DFT results

LAK on r²SCAN geometries run on R3m-phase InGaZnO4 doped on the In site at Ti/(Ti + In) = 25 at.% (3.1×10²¹ Ti atoms/cm³), crystalline, Ga and Zn in distinct layers, ordered neutral dopants, lattice constants fixed at pristine r2SCAN values, SOC neglected (remark: not checked against measurements; dopant states pin the Fermi level, so the carrier count is an estimate) finished: mean energy of the second-lowest minority-spin Ti d level in the conduction band (above the valence band edge) = 5.27 eV, bottom of the second-lowest minority-spin Ti d level in the conduction band (above the valence band edge) = 4.12 eV, top of the second-lowest minority-spin Ti d level in the conduction band (above the valence band edge) = 7.43 eV, filling of the second-lowest minority-spin Ti d level in the conduction band = 0.0 %, share on Ti of the second-lowest minority-spin Ti d level in the conduction band = 60 %
HSE06 on r²SCAN geometries run on C2/m β-Ga2O3 with 8.33% Ti-for-Ga substitution (3.2×10²¹ dopants per cm³), neutral impurity under periodic boundary conditions, site surrounded by 6 O, cell held at the undoped r2SCAN lattice, without spin-orbit coupling (remark: not checked against measurements) finished: mean energy of the second-lowest minority-spin Ti d level in the conduction band (above the valence band edge) = 7.54 eV, bottom of the second-lowest minority-spin Ti d level in the conduction band (above the valence band edge) = 7.41 eV, top of the second-lowest minority-spin Ti d level in the conduction band (above the valence band edge) = 7.81 eV, filling of the second-lowest minority-spin Ti d level in the conduction band = 0.0 %, share on Ti of the second-lowest minority-spin Ti d level in the conduction band = 62 %